DFT results

Calculations on the reaction Ru(Me-amd)2(CO)2* → Ru(Me-amd)2(CO)* + CO* on Ru(10-15) precovered with 5.9 O per nm² (1.69 nm² cell, Me-amd: N,N'-dimethylacetamidinate) with r2SCAN+rVV10//rev-vdW-DF2 (remark: the same calculation in rev-vdW-DF2 missed its lab check on clean surfaces' barriers; the layer rearranges into a higher form than its reference, and a lower one may exist; the search may have missed a lower arrangement of the layer; only an estimate, as no saddle converged; it binds differently on the clean surface) yield a coverage-induced shift of the transition-state energy from its clean-surface value, both relative to the gas phase of 2.08 eV.
Calculations on Re replacing Ti (Re<sub>Ti</sub>) in rutile TiO<sub>2</sub> (charge 0, spin 3/2, about D2h symmetry, nucleus: O with 3 Ti at 1.92 to 2.00 Å, 4.62 Å from the atom with the most spin, mean of 4 alike) with PBEsol on HSE06 geometries yield a ¹⁷O isotropic hyperfine coupling constant of -0.13 MHz, an electron–nuclear dipolar coupling constant T for ¹⁷O (A∥ = A<sub>iso</sub> + 2T) of -0.18 MHz and a spin-up minus spin-down electron count in the atom's Voronoi cell of 0.003 electrons.
Calculations on the gas-phase protolysis MoO(OH)Cl3 + H2O → MoO(OH)2Cl2 + HCl with ωB97M-V//ωB97X-D3(BJ) (remark: this method missed its lab check on transition metals' reaction enthalpies) yield an enthalpy of reaction at 298 K of -8.7 kJ/mol, a ΔG<sub>rxn</sub> (100 °C, 1 bar) of -3.2 kJ/mol, a ΔG<sub>rxn</sub> (200 °C, 1 bar) of -2.3 kJ/mol, a ΔG<sub>rxn</sub> (300 °C, 1 bar) of -1.5 kJ/mol and a ΔG<sub>rxn</sub> (400 °C, 1 bar) of -0.9 kJ/mol.
Calculations on CH<sub>3</sub>CH<sub>2</sub>I(ads) → CH<sub>3</sub>CHI(ads) + H(ads) on Me-amd-precovered (2.5 nm⁻²) Ir(111) (1.61 nm² cell, Me-amd: N,N'-dimethylacetamidinate) with harmonic transition-state theory on rev-vdW-DF2 (remark: this method missed its lab check on clean surfaces' barriers; any barrier to entering the layer is left out) yield a log₁₀ of the reaction probability per gas-surface collision at 300 °C, without blocking by the layer of -6.5.
With r2SCAN with a full core hole, we obtain for an O atom (neighbours Zn at 1.87 Å (which has 4 O), Zn at 1.95 Å (4 O), In at 2.03 Å (5 O)) in amorphous indium-zinc oxide (1:1 In:Zn) (defect-free quenched configuration #5, spectral broadening 1 eV, measured ZnO peak used as the energy calibration standard) (remark: such values missed their lab check; a learned potential made the glass) an O K-edge onset energy (σ = 0.25 Mb) of 530.84 eV, a centre of gravity of the oxygen K-edge X-ray absorption spectrum over 528–548 eV of 538.56 eV, an O K-edge NEXAFS peak position (1st of 4) of 533.8 eV, an O K-edge absorption peak energy (2nd of 4 peaks) of 536.9 eV, an O K-edge photoabsorption peak location (no. 3 of 4) of 542.4 eV and an O K-edge XANES peak energy (peak 4 of 4) of 545.0 eV.
Calculations on an O atom (bonded to 2 In and 2 Ga; 3.76 Å from the defect) at an O vacancy (charge +2; the missing O was bonded to 4 In; nearest metals In at 2.2 Å, In at 2.4 Å, In at 2.7 Å, In at 2.7 Å and In at 3.3 Å) in amorphous indium-gallium oxide (3:1 In:Ga) with HSE06 on r2SCAN geometries (remark: such values missed their lab check; a learned potential made the glass; includes a lasting rearrangement of the glass) yield a nuclear quadrupole coupling constant C_Q of ¹⁷O of -2.35 MHz.
With HSE06 on r2SCAN geometries, we obtain for N substituting for C at the C core of an intrinsic (vacancy-type) Frank partial in hexagonal SiC (space group P6<sub>3</sub>mc) (4H polytype, b = 1/4[0001], line direction ⟨11-20⟩, fault plane (0001), lowest-energy core found, one defect every 12.3 Å along the line) (remark: the same calculation in r2SCAN missed its lab check in Si) a dislocation binding energy of the defect with charge +1, positive if attractive of 0.83 eV.
Calculations on N on O's site next to Nb on Hf's site in monoclinic HfO2 (space group P21/c) (charge +1, spin 1/2, on the O site with 3 Hf at a mean 2.08 Å, about C1 symmetry, nucleus: O with 1 Nb at 1.92 Å and 2 Hf at 2.15 to 2.23 Å, 2.65 Å from the atom with the most spin) with HSE (remark: this charge is never the stable one) yield a ¹⁷O isotropic hyperfine coupling constant of -15.6 MHz, an electron–nuclear dipolar coupling constant T for ¹⁷O (A∥ = A<sub>iso</sub> + 2T) of -11.6 MHz, a quadrupolar coupling constant χ of oxygen-17 of -1.45 MHz, an asymmetry parameter η of 0.86, a spin-up minus spin-down electron count in the atom's Voronoi cell of 0.068 electrons and a local s-channel spin population (PAW-sphere projection) of 0.002 electrons.
Calculations on Ni(CH2CHCH2)Cp adsorbed on Si-terminated NiSi2(111) precovered with 15.6 Ni per nm² (slab cell with a surface area of 1.15 nm²) with rev-vdW-DF2 yield a q<sub>Bader</sub>(ads) of -0.56 e, a ΔΦ<sub>ads</sub> of -0.86 eV and an ω<sub>max</sub> of the adsorbate (harmonic) of 3097 1/cm.
With ωB97M-V/SMD//B3LYP-D4, we obtain for the aqueous oxidation of the Ge-H bond of Ge(GeH<sub>3</sub>)<sub>3</sub>-H (a germanium cluster model) by H<sub>2</sub>O<sub>2</sub> with HCl (3 extra explicit H2O, preassociated etchant at 1 mol/L, concerted oxidation) (remark: this method missed its lab check; ωB97M-V's barriers for Ge and SiGe are far above those from measured etch rates) a gas-phase electronic contribution to the activation free energy at 25 °C of 70.2 kJ/mol, a continuum solvation contribution to the Gibbs energy of activation at 25 °C of 4.0 kJ/mol, a ΔZPE‡ at 25 °C of -3.9 kJ/mol, a thermal enthalpy term in the activation free energy at 25 °C of 2.5 kJ/mol and a −TΔ‡S (25 °C) of 50.4 kJ/mol.
With r2SCAN with a full core hole, we obtain for an O atom (neighbours In at 2.00 Å (which has 5 O), In at 2.04 Å (6 O), In at 2.19 Å (6 O)) in amorphous indium-gallium oxide (2:1 In:Ga) (defect-free quenched configuration #8, spectral broadening 1 eV, measured ZnO peak used as the energy calibration standard) (remark: not checked against measurements; a learned potential made the glass) a peak absorption cross section at the oxygen K edge (1st peak out of 4) of 1.16 Mb, an O K-edge XAS intensity at the top of peak 2 of 4 (as a cross section) of 0.73 Mb, an O K-edge absorption cross section at the 3rd of 4 peaks of 0.66 Mb and a photoabsorption cross-section σ at O K-edge peak 4 of 4 of 0.46 Mb.
With rev-vdW-DF2//r2SCAN+rVV10, we obtain for the removal of one surface atom as Au(g) on initially bare Au(100), after adsorbing 3.0 S per nm² (1.34 nm² cell) (remark: not checked against measurements; an upper bound) a ΔE<sub>rem</sub> (minimum over sites found, any ligands supplied by the surface) of 3.54 eV.
With r2SCAN ΔSCF on r2SCAN+rVV10 geometries, we obtain for a Si atom (in C4H13N2Si; bonded to H and 2 N, and to N of the surface) of the adsorbed product of the step N-SiH2(NEt2)* + NH2 → N-SiH(NH2)(NEt2)* + H (earlier: SiH2(NEt2)2 binds at N-H and loses NEt2 as HNEt2) on (0001)-oriented β-Si<sub>3</sub>N<sub>4</sub> with surface concentrations of 6.0 × 10¹⁴ NH<sub>2</sub>/cm² and 6.0 × 10¹⁴ NH/cm² (adsorbed at a surface density of 0.67 × 10¹⁴ per cm²) (remark: its lab check passed, but had no case like this; the product may have lower forms) a binding energy E<sub>b</sub> of the silicon 2p3/2 level with respect to the vacuum level of the surface without adsorbates (calibrated to one measured line) of 105.11 eV, a silicon 2p3/2 core-electron binding energy shift (ΔCEBE) from the same level in the substrate of 0.44 eV, a Si 2p3/2 BE shift from the substrate line (initial-state part only) of -0.05 eV and a final-state term of ΔE<sub>B</sub>(Si 2p3/2) relative to the substrate peak of 0.49 eV.
With r²SCAN, we obtain for an In atom (bonded to 5 O; to 6 O without the defect; 2.71 Å from the defect) at an O vacancy with one H 3.7 Å away (charge -1; as H on metal; the missing O was bonded to 3 In; the metals nearest to the vacant site are In at 1.9 Å, In at 2.0 Å, In at 2.4 Å, In at 2.7 Å and Zn at 4.0 Å) in amorphous indium-zinc oxide (5:1 In:Zn) (remark: not checked against measurements; a learned potential made the glass; the structure isn't a minimum in HSE06; it may ionize in a larger cell; metals trap two of the electrons, and in HSE06 such forms are almost never as stable as charge +1; without the cell's charged background, about 0.2 eV higher per unit of positive charge; with the core hole its sign may differ) an In 1s binding energy shift in the initial-state approximation, relative to the In mean in the pristine film of 0.24 eV and a defect-induced initial-state shift in the In 1s binding energy of the same atom of 0.20 eV.
With rev-vdW-DF2, we obtain for the band of the C-O stretch of CO bonded to W (2 modes per cell) at the reacting site after the step W(CO)6 → W(CO)5* + CO* on bare Mo(110) (1.1 nm² cell) (remark: the product may have lower forms) a mean bond length ⟨r⟩ of the stretching bonds of 1.153 Å.
With harmonic transition-state theory on r2SCAN+rVV10//rev-vdW-DF2, we obtain for bond scission in adsorbed SiFN(CH<sub>3</sub>)<sub>2</sub> yielding SiN(CH<sub>3</sub>)<sub>2</sub>* + F* on the Si/Ti-terminated (131) plane of the C54 polymorph of TiSi<sub>2</sub> (Miller indices for a < b < c) (remark: the same calculation in rev-vdW-DF2 missed its lab check on barriers) a decadic logarithm of the forward rate coefficient in s⁻¹ at 200 °C of 11.0, a decadic logarithm of the forward rate coefficient in s⁻¹ at 300 °C of 11.3, a decadic logarithm of the forward rate coefficient in s⁻¹ at 400 °C of 11.6 and a lg(k<sub>rev</sub>/s⁻¹) at 300 °C, site-normalised, unit coverages of 6.5.
With transition-state theory with Eckart tunneling on ωB97M-V//ωB97X-D3(BJ), we obtain for the gas-phase oxidative addition RhCl3 + HF → RhHCl3F (remark: this method missed its lab check on rates; a ground state's spin is unsure; part of the path wasn't followed, so the barrier may be higher; needs a change of spin, so may be far slower; may be far slower at low pressure; a path in another spin may be far faster) a log10 reaction probability per collision (100 °C, triplet channel, high-pressure limit) of -29.4, a log10 reaction probability per collision (200 °C, triplet channel, high-pressure limit) of -23.8, a log10 reaction probability per collision (300 °C, triplet channel, high-pressure limit) of -20.1 and a log10 reaction probability per collision (400 °C, triplet channel, high-pressure limit) of -17.5.
With ωB97X-D3(BJ), we obtain for gaseous Sn(NH2)2Cl2 a permanent dipole moment of 1.84 D.
Calculations on one Mg atom on free-standing monolayer 1H-MoSe2 with a vacancy of one Mo and three of its Se neighbours (cut from the upper face) with HSE06+rVV10 on r2SCAN+rVV10 geometries (remark: the same calculation in r2SCAN+rVV10 missed its lab check) yield a binding strength at the deepest site, measured from the isolated atom (positive if bound) of 2.82 eV, a transition-state energy for penetration relative to the free atom of -2.53 eV, a relative energy of the deepest site (zero: adatom on pristine sheet) of -2.43 eV and a transition-state energy of through-layer migration, adatom on the pristine layer as reference of -2.14 eV.
With harmonic transition-state theory on r2SCAN+rVV10//rev-vdW-DF2, we obtain for the elementary step *AlCl → *Al + *Cl on Rh(100) (remark: the same calculation in rev-vdW-DF2 missed its lab check on barriers) a decadic logarithm of the forward rate coefficient in s⁻¹ at 200 °C of 4.3, a decadic logarithm of the forward rate coefficient in s⁻¹ at 300 °C of 5.7, a decadic logarithm of the forward rate coefficient in s⁻¹ at 400 °C of 6.6, a lg(k<sub>rev</sub>/s⁻¹) at 300 °C, site-normalised, unit coverages of 6.2 and a log₁₀ of the surface reaction probability per collision from the gas phase at 300 °C of 0.0.
Calculations on a Zn atom (bonded to 4 O; 3.78 Å from the defect) at an O vacancy (charge 0; the missing O was bonded to 2 In and 2 Zn; nearest metals In at 1.7 Å, Zn at 2.1 Å, Zn at 2.4 Å, In at 2.6 Å and Zn at 3.2 Å) in amorphous indium-zinc oxide (1:2 In:Zn) with r²SCAN (remark: not checked against measurements; a learned potential made the glass; it may ionize in a larger cell; with the core hole its sign may differ) yield a Zn 1s binding energy shift in the initial-state approximation, relative to the Zn mean in the pristine film of 0.10 eV and a defect-induced initial-state shift in the Zn 1s binding energy of the same atom of 0.02 eV.
With LAK on r2SCAN geometries, we obtain for a Zn atom (bonded to 4 O; 3.33 Å from the defect) at an O vacancy with one H 4.2 Å away (charge -1; as H on metal; the missing O was bonded to 2 In, 1 Ga and 1 Zn; the metals nearest to the vacant site are In at 1.6 Å, In at 2.0 Å, Zn at 2.2 Å, Ga at 3.3 Å and Ga at 3.4 Å) in amorphous InGaZnO<sub>4</sub> (remark: such values missed their lab check; a learned potential made the glass; metals trap two of the electrons, and in HSE06 such forms are almost never as stable as charge +1) a ⁶⁷Zn NQCC (C_Q) of 19.1 MHz.
Calculations on S_P-doped InAlP<sub>2</sub> (P-4m2) at 3.12% site fraction, 6.8×10²⁰ S/cm³ (atomically ordered alloy, neutral dopants on a regular lattice, r2SCAN cell of the dopant-free crystal, SOC off) with LAK on r2SCAN geometries (remark: not checked against measurements) yield a Fermi velocity relative to that of the undoped band, corrected for supercell zone folding of 0.98, an unfolded-band spectral weight at k<sub>F</sub> of 82 %, a S band character at E<sub>F</sub> of 4.3 % and a contribution of the replaced host atom to the band at the Fermi surface before doping of 1.2 %.
Calculations on the nearest metal to an H on metal at an O vacancy holding one H (charge +1) in amorphous In-Ga-Zn oxide (In:Ga:Zn = 5:1:3) with HSE06 ΔSCF on r2SCAN geometries (remark: not checked against measurements; a learned potential made the glass; without the cell's charged background, about 0.2 eV higher per unit of positive charge; some sites include a lasting rearrangement of the glass) yield a Zn 2p ⟨ΔE<sub>b</sub>⟩ over 6 Zn sites (zero at the mean Zn binding energy of the film without defects) of 0.56 eV, a minimum Zn 2p core-level binding-energy shift over 6 Zn sites (relative to the Zn mean in the defect-free film) of 0.35 eV and a highest Zn 2p core-level shift among 6 Zn sites, relative to the mean Zn 2p binding energy of the defect-free film of 0.83 eV.